DFT results

Calculations on LiC2N3 in Cmcm with HSE06+D3(BJ) (remark: doubtful) yield a reciprocal of the direction-averaged inverse hole effective mass of 2.397 m0.
With mBJ, we obtain for carbon disulfide in P4_2/mnm (at 2 gigapascals) (remark: doubtful) a reciprocal of the direction-averaged inverse hole effective mass of 0.895 m0.
With GLLB-SC, we obtain for K2PdHg2Cl8 in C2/m a reciprocal of the direction-averaged inverse hole effective mass of 3.044 m0.
With TASK, we obtain for lithium potassium tungstate in I-4 (remark: doubtful) a reciprocal of the direction-averaged inverse hole effective mass of 6.136 m0.
Calculations on Mg2SnO4 in C2/m with DFT-r2SCAN yield a reciprocal of the direction-averaged inverse hole effective mass of 2.535 m0 and a median of the energy distribution of optical transitions of 10.23 eV.
Calculations on Ti3Pt2NiSi3 in P3m1 with TASK yield a reciprocal of the direction-averaged inverse hole effective mass of 1.095 m0.
With DFT-PBEsol, we obtain for Ag2CdSiS2Se2 in C2 ((001)-plane biaxial strain: +0.8%) a reciprocal of the direction-averaged inverse hole effective mass of 1.001 m0, a median of the energy distribution of optical transitions of 4.599 eV, an E_strained − E_unstrained of 0.535 meV per atom and an average in-plane stress (tensile positive) of 0.509 GPa.
With rMS-RPBEl, we obtain for RbAgSiCl6 in P312 (remark: doubtful) a reciprocal of the direction-averaged inverse hole effective mass of 4.878 m0.
With DFT-r2SCAN, we obtain for YCuSTe in P21/c (+2.25% shear strain between [010] and [100]) a reciprocal of the direction-averaged inverse hole effective mass of 0.458 m0, an E_strained − E_unstrained of 1.266 meV per atom and a shear stress τ of 0.829 GPa.
Calculations on SnBr2I2 in C2/c (at 1 gigapascals) with DFT (LDA) (remark: doubtful) yield a reciprocal of the direction-averaged inverse hole effective mass of 1.617 m0.
With DFT (LDA), we obtain for Cu3NbSe3Te in R3m a reciprocal of the direction-averaged inverse hole effective mass of 0.447 m0.
Calculations on CuZnHgBSe4 in I-4 with mBEEF yield a reciprocal of the direction-averaged inverse hole effective mass of 0.266 m0.
With DFT-r2SCAN, we obtain for La3CuZrS7 in P6_3 a reciprocal of the direction-averaged inverse hole effective mass of 1.591 m0, an isotropic shear modulus μ (Hill approximation) of 16.63 GPa, a modulus of elasticity (Hill average) of 45.42 GPa, an elastic stiffness coefficient c11 of 83.61 GPa and an elastic stiffness coefficient c12 of 38.44 GPa.
Calculations on carbon dioxide in Cmce (at 2 gigapascals) with r2SCAN+rVV10 yield a reciprocal of the direction-averaged inverse hole effective mass of 2.314 m0.
Calculations on Ba4CuAuSb2 in P4/mmm with DFT-PBEsol (remark: doubtful: the gap is so narrow that the bands may be inverted) yield a reciprocal of the direction-averaged inverse hole effective mass of 0.130 m0.
With TASK, we obtain for PdSeBr in C2/m (same cell size and shape as PdSBr) (remark: doubtful) a reciprocal of the direction-averaged inverse hole effective mass of 1.333 m0.
Calculations on C2H4O2SSe in Pc (ε = -3% along [010], all other strain components zero) with rVV10 yield a reciprocal of the direction-averaged inverse hole effective mass of 1.471 m0, an E_strained − E_unstrained of 1.147 meV per atom and a uniaxial stress (tension positive) of -1.139 GPa.
With SCAN, we obtain for MgPbS2 in Pmc2_1 a reciprocal of the direction-averaged inverse hole effective mass of 0.918 m0.
Calculations on C4H20B4Cl2P2O6 in P-1 with HSE06+D3 (remark: doubtful) yield a reciprocal of the direction-averaged inverse hole effective mass of 3.990 m0.
With PBEsol+D3, we obtain for H2TeNF5 in P2_1 (at 1.5 gigapascals) a reciprocal of the direction-averaged inverse hole effective mass of 4.117 m0.
Calculations on MgSc2O4 in Cmce (on the lattice of MgLu2O4) with DFT-PBEsol (remark: doubtful) yield a reciprocal of the direction-averaged inverse hole effective mass of 1.144 m0.
With DFT-r2SCAN, we obtain for calcium tetraborate in Cmcm ((001)-plane biaxial strain: +2.4%) a reciprocal of the direction-averaged inverse hole effective mass of 2.747 m0, an E_strained − E_unstrained of 11.44 meV per atom and an average in-plane stress (tensile positive) of 9.066 GPa.
With r2SCAN+D3(BJ), we obtain for sulfur in P2_1/c ((010)-plane biaxial strain: +2%) (remark: doubtful) a reciprocal of the direction-averaged inverse hole effective mass of 1.521 m0.
With AM05, we obtain for MgBeHg2Te4 in P3m1 (remark: doubtful: the gap is so narrow that the bands may be inverted) a reciprocal of the direction-averaged inverse hole effective mass of 0.095 m0.
Calculations on Pb4GeSe3Te2 in R-3m (on the lattice of Pb4SnSe3Te2) with DFT-PBEsol (remark: doubtful: the gap is so narrow that the bands may be inverted) yield a reciprocal of the direction-averaged inverse hole effective mass of 0.099 m0.
Calculations on carbon ditelluride in Pbcn ((001)-plane biaxial strain: +1.2%) with rVV10 yield a reciprocal of the direction-averaged inverse hole effective mass of 0.415 m0, an E_strained − E_unstrained of 0.517 meV per atom and an average in-plane stress (tensile positive) of 0.201 GPa.
Calculations on Ca2BiNbO6 in C2/m ([010] axis strained uniaxially by -3%) with mBEEF yield a reciprocal of the direction-averaged inverse hole effective mass of 0.517 m0.
Calculations on C6H6BFO2 in P2_1/c with DFT-r2SCAN yield a reciprocal of the direction-averaged inverse hole effective mass of 3.806 m0.
With SOGGA, we obtain for C4H5N3O5 in P-1 (-3.6% biaxial strain in the (001) plane, other dimensions held) (remark: doubtful) a reciprocal of the direction-averaged inverse hole effective mass of 3.841 m0.
With OFR2, we obtain for Hf2SnS4Se2 in P3m1 (at 2 gigapascals) a reciprocal of the direction-averaged inverse hole effective mass of 0.333 m0.
With DFT-PBEsol, we obtain for Sr2B2SiO7 in P-42_1m (remark: doubtful) a reciprocal of the direction-averaged inverse hole effective mass of 4.828 m0.
Calculations on CsKGe2H6 in Pm with DFT-PBEsol yield a reciprocal of the direction-averaged inverse hole effective mass of 1.228 m0, an isotropic shear modulus μ (Hill approximation) of 6.37 GPa, a modulus of elasticity (Hill average) of 16.22 GPa, a VRH Poisson's ratio of 0.273 and a longitudinal sound speed in the polycrystalline material of 2.646 km/s.